zincblende zinc sulfide, Sc incorporated on the Zn sublattice, atoms exchanged with reservoirs of the pure elements; HSE06 (remark: a hybrid suits this metal reservoir poorly; not checked against measurements); formation energy for EF in the middle of the band gap: -1.78 eV; stable charge state q at midgap EF: 1 e; formation energy E_f of the defect with charge +1 for a Fermi level at the top of the valence band: -3.47 eV; formation energy E_f of the defect with charge 0 for a Fermi level at the top of the valence band: -0.42 eV